| Formula | Space group | System | Functional | Result |
|---|---|---|---|---|
| Ag6Al (0001) | R-3, No. 148 | t_film = 7.0 Å | PBEsol | surface energy σ 1.03 J/m^2 |
| Rb2CaMgBi2 | P-4m2, No. 115 | Ca(Mg)^{×} center, 24-atom host supercell, chemical potentials taken from the elemental phases | SevenNet-0 (machine-learned potential) | E_f -0.52 eV |
| laurionite-type BaHOI | - | Ca(Ba) center, 1 in every 8 substituted | PET-OMat-S (machine-learned potential) | substitution energy 0.26 eV |
| Cr2GaC MAX phase | P63/mmc | - | HISS | DOS within ~0.4 eV of EF 0.268 states/eV per atom |